First-principles data

Calculations on Pm-3m Ca3SnO (110) on Pm-3m Ca3BiN (110) with r2SCAN+rVV10 yield a work of separation per unit area of 2.20 J/m², a minimum interfacial distance of 2.38 Å and an interface dipole barrier of 0.496 eV.

With r2SCAN+rVV10, we obtain for P4_2/mnm MoO2 (100) on R-3m Sb (0001), lattice match 2 a work of separation per unit area of 0.277 J/m², a minimum interfacial distance of 3.01 Å and a work function of MoO2 minus that of Sb of 1.17 eV.

Calculations on P63/mmc Mg(10-10) on Pbca HfO2(010) with r2SCAN+rVV10 (remark: this method failed a lab check: work of separation) yield a work of separation per unit area of 1.43 J/m².

Calculations on P4/mmm NbRu (110) on I4_1/amd TiO2 (101) with r2SCAN+rVV10 (remark: this method failed a lab check: work of separation) yield a work of separation per unit area of 2.34 J/m².

Calculations on P21/m PbTi3O7(100) on P21/c LaTaO4(001) with r2SCAN+rVV10 yield a work of separation per unit area of 1.14 J/m², a minimum interfacial distance of 1.85 Å and an interface dipole barrier of 0.0753 eV.

Calculations on Cmcm MgTi2O5 (001) on Pm-3m SrTiO3 (100) with r2SCAN+rVV10 yield a work of separation per unit area of 1.19 J/m², a minimum interfacial distance of 1.95 Å and an interface dipole barrier of -1.39 eV.

Calculations on R-3c GaF3 (10-14) on P2_13 RuSi (100) with r2SCAN+rVV10 yield a work of separation per unit area of 1.04 J/m², a minimum interfacial distance of 1.67 Å and an interface dipole barrier of 2.94 eV.

With r2SCAN+rVV10, we obtain for F-43m CdSe (100) on P6_3/mmc MoTe2 (0001), lattice match 2 a work of separation per unit area of 0.323 J/m², a minimum interfacial distance of 3.15 Å and an interface dipole barrier of 0.451 eV.

Calculations on Fm-3m Al(100) on Fm-3m HgPo(100), fit 2 with r2SCAN+rVV10 yield a work of separation per unit area of 1.17 J/m², a minimum interfacial distance of 2.78 Å and a work function of Al minus that of HgPo of -0.460 eV.

With r2SCAN+rVV10, we obtain for R-3 CrBr3 (0001) on Pnnm FeSe2 (001) a work of separation per unit area of 0.574 J/m², a minimum interfacial distance of 3.44 Å and an interface dipole barrier of 0.213 eV.

With r2SCAN+rVV10, we obtain for P4/mmm TaRu (110) on Pm-3m LaPb3 (100) a work of separation per unit area of 2.61 J/m², a minimum interfacial distance of 2.76 Å and a work function of TaRu minus that of LaPb3 of 1.30 eV.

With r2SCAN+rVV10, we obtain for Fm-3m Ag (111) on R-3c Ba3W2O9 (11-23) (remark: this method failed a lab check: work of separation) a work of separation per unit area of 0.463 J/m².